Simulation summary

Q: What does HSE06 give for Ba2NdNbO6 [C2/m] (remark: 4f levels left out)?
A: The calculated least direct gap is 4.69 eV.

Q: What does PBE give for CaAlTaO5 [C2/c]?
A: The calculated band gap is 3.95 eV.

Q: What does r²SCAN give for KHS [P2₁/m]?
A: The density is 1.73 g/cm³, the energy above competing phases is -170 meV/atom and the cohesive energy is 2.96 eV/atom.
Experiment gives KHS (B22, R-3m) a density of 1.71 g/cm³.

Task: estimate the r²SCAN result for SnAgBa [P6₃/mmc].
Answer: shear modulus 12 GPa and Young's modulus 33 GPa